Calculated properties

Crystal	Space group	Case	Functional	Remark	VBM depth below vacuum [eV]	lab value
GeBiSbSe4	-	sheet	HSE06@PBE	doubtful	5.87	-
YScIn₂N₄(010)	Cm	6.6 Å thick	PBEsol	-	4.13	-
rocksalt CsCl(110)	-	12.2 Å thick	r²SCAN+rVV10	-	5.78	CsCl (Pm-3m): ionisation energy 7.71 eV (photoelectric threshold)
HfZrO₄(110)	I4₁/a	5.3 Å thick	LDA	-	5.40	-
MgCdO₂(110)	P4/mmm	4.6 Å thick	PW91	-	4.36	-
InN(112̄0)	-	9.0 Å thick	PBEsol+D3	-	5.39	-
PbF2	P41212	(001) surface, 6.0 Å film	HSE06@PBE	-	7.07	-
InAlPAs(010)	Cc	8.2 Å thick	PBEsol	-	5.36	-
clinoenstatite-type MgGeO₃(001)	-	7.7 Å thick	PBE+D3(BJ)	doubtful: the cells may differ in a second way, such as a distortion that only some of them made, so their differences needn't come from the stated change	6.24	-
rhombohedral BiAlO₃(112̄0)	R3c	8.0 Å thick	HSE06@PBE	-	6.58	-
baddeleyite-type TaNO(001)	-	10.1 Å thick	LDA	-	7.19	-
Ga₄Se₃S	Cm	two-dimensional (2D) nanosheet, 4L	PBEsol+D3	doubtful	5.17	-
SrFe2As2	I4/mmm	(101) surface, 3.8 Å film	r2SCAN	doubtful	4.55	-
TiO₂(B)	C2/m	(100) slab, 5.9 Å thick	PBE	-	7.86	TiO2 (phase not stated): ionisation energy 7.3 eV
Cs₂S₃(100)	Cmc2₁	3.9 Å thick	vdW-DF-C09	-	3.79	-
rutile GeO₂(001)	P4₂/mnm	7.3 Å thick	HSE06@PBE	-	8.48	-